{"compound": "ordered Zn0.5Cd0.5Te", "space_group": "P3m1", "system": "indium on the cadmium site (site 2 of 3), 16.7% In doping", "method": "HSEsol", "remark": "doubtful: the moment doesn't fit the electron count, so bands are partly filled on this k-mesh", "net μ_spin per cell [μ_B]": 0.556, "maximum site-projected spin moment [μ_B]": 0.138}
{"compound": "BaSeS", "space_group": "P21/m", "method": "MACE-MPA-0+D3(BJ) (machine-learned potential)", "atomic volume [Å³ per atom]": 30.1}
{"compound": "Ba1 Cu2 P2", "space_group": "P4/nmm", "system": "neutral phosphorus vacancy (4-fold site), cell size N_atoms = 30", "method": "DFT-HSE06", "remark": "doubtful: the average over energy may be far from the value at the Fermi level itself, and can even change the other way", "N(E) within ~0.4 eV of EF [states/eV per atom]": 0.278}
{"compound": "monoclinic sodium antimony disulfide(001) surface", "space_group": "C2/c", "system": "film 8.5 angstroms in thickness", "method": "DFT-r2SCAN", "electron affinity χ [eV]": 3.88}
{"compound": "Ca1 Cr2 O6", "space_group": "C2/m", "method": "DFT-r2SCAN", "a-axis length [Å]": 10.47, "lattice constant b [Å]": 3.724, "cell parameter along the c axis [Å]": 6.770, "mass density [g/cm3]": 3.120, "mean nearest-neighbour distance [Å]": 1.773, "interaxial angle β in the conventional cell [°]": 104.6}
{"compound": "anatase HfO2", "space_group": "I41/amd", "system": "(110) surface, 5.6 Å film", "method": "HSE06@PBE", "electron affinity χ [eV]": 2.42, "observed": "HfO2 (phase not stated): electron affinity 2.5 eV"}
{"compound": "Hf2 Zn3", "space_group": "Cmcm", "method": "DFT-PBEsol", "bulk modulus [GPa]": 121}
{"compound": "Al1 Ca1 O1 Y2", "space_group": "P4/mmm", "method": "DFT-r2SCAN", "atomic volume [Å³ per atom]": 21.3}
{"compound": "Al6AsSb5", "space_group": "C2", "system": "(100) surface, 19.3 Å film", "method": "DFT-HSE06", "mean nearest-neighbour distance [Å]": 2.582, "geometric slab thickness excluding atomic radii [Å]": 17.73, "shortest nearest-neighbor distance [Å]": 2.448}
{"compound": "Ca1 Mg5 Pt6(010) surface", "space_group": "Cmmm", "system": "film 6.4 angstroms in thickness", "method": "DFT-PBEsol", "WF [eV]": 4.24}
{"compound": "Co1 Hf1 Si2(001) surface", "space_group": "Cmcm", "system": "film 7.8 angstroms in thickness", "method": "AM05", "WF [eV]": 4.17}
{"compound": "Ga1 Mg3 Zn8", "space_group": "Cm", "system": "neutral zinc vacancy (site 2 of 4), cell size N_atoms = 36", "method": "DFT-PBEsol", "remark": "doubtful: the result may have an error that comes from the set-up or the analysis", "average displacement of first-nearest-neighbor atoms away from the defect site [Å]": -0.130}
{"compound": "Ti5Ru4Ga", "space_group": "P4/mmm", "system": "(110) surface, 8.7 Å film", "method": "DFT-HSE06", "remark": "doubtful: it includes the strain energy of another functional's geometry", "γ_surf [J/m^2]": 2.50}
{"compound": "In1 N1 Ti3(010) surface", "space_group": "C2/m", "system": "film 4.1 angstroms in thickness", "method": "vdW-DF-cx", "remark": "doubtful: it includes the strain energy of another functional's geometry", "γ_surf [J/m^2]": 1.98}
{"compound": "Hg1 In4 Te3", "space_group": "P2/c", "method": "DFT-r2SCAN", "N(E) within ~0.4 eV of EF [states/eV per atom]": 0.352}
{"compound": "ordered Hf0.75Ti0.25Bi", "space_group": "Pmmn", "system": "2D form, layer count 1", "method": "r2SCAN+D3(BJ)", "ΔEf [eV atom⁻¹]": -0.11}